crystal, space group, case, functional, remark, result
LaB2C, "R-3m, rhombohedral", "Sc-for-La substitution (3-fold site), 1 of 6 replaced", hybrid DFT (HSE06), -, substitution energy 0.2 eV
Fe3N2, "Pnma, orthorhombic", "(001) slab, 11.0 Å thick", DFT (PBEsol), -, net spin moment 1.1 μB/atom
Ba2PdGa2, "C2/m, monoclinic", "(010) slab, 8.6 Å thick", TM, -, E_vac − EF 2.7 eV
Ti7MoCN3, "Cm, monoclinic", "neutral native Mo interstitial, supercell of 36 atoms", DFT (PBEsol), -, density of electronic states g(E) within roughly 0.4 eV on either side of the Fermi level 0.546 states/eV per atom
Co4AsSb3, "Pmm2, orthorhombic", -, MS1, -, density of electronic states g(E) within roughly 0.4 eV on either side of the Fermi level 0.626 states/eV per atom
PdNiF6, "R-3, rhombohedral", "(11-20) slab, 4.9 Å thick", r2SCAN+rVV10, -, surface energy per unit area 0.9 J m-2
Na2H6PtO6, "P-3, trigonal", "2D sheet, thickness of 2 layers", HISS+SOC, -, computed bandgap energy 5.7 eV
SrCa2Mg9, R-3m, "Sc substituting for Ca, 1 in 8", hybrid DFT (HSE06), -, substitution energy 0.6 eV
Cu2AsSe2S, "Cmc2_1, orthorhombic", "(010) slab, 7.3 Å thick", HSE12, -, computed bandgap energy 0.0 eV
InGa3N2As2, "P3m1, trigonal", "(11-20) slab, 3.6 Å thick", DFT (PBEsol), -, ⟨dNN⟩ 2.072 Å; film thickness measured between the outermost atomic centers 3.018 Å; closest atom–atom distance 1.837 Å
TiCuNiAl, "F-43m, cubic", -, WC, -, spectral reflectance at 589 nm 47.03 %; n(589 nm) 3.239; extinction coefficient at 589 nm 2.548; n(193 nm) 1.488; extinction coefficient at 193 nm 2.199
TaNbAsP, "P1, triclinic", "Hf-for-Nb substitution (next to 2 As and 4 P), 1 of 12 replaced", MACE-MPA-0 (machine-learned potential), -, substitution energy -0.5 eV
AgNi2AsO6, R3, "Zn substituting for Ag, 1 in 4", SOGGA, doubtful: it includes the strain energy of another functional's geometry, substitution energy -3.0 eV
Sr3Mg2, P4/mmm, -, DFT (r2SCAN), -, unit-cell edge length a 4.237 Å; unit cell dimension c 22.85 Å
LaCo2Ga5, "Immm, orthorhombic", "(100) slab, 4.0 Å thick", DFT (PBEsol), -, density of electronic states g(E) within roughly 0.2 eV on either side of the Fermi level 0.724 states/eV per atom
LaScP, "I4/mmm, tetragonal", "(100) slab, 6.3 Å thick", DFT (r2SCAN), -, ⟨dNN⟩ 2.867 Å; film thickness measured between the outermost atomic centers 4.779 Å; closest atom–atom distance 2.680 Å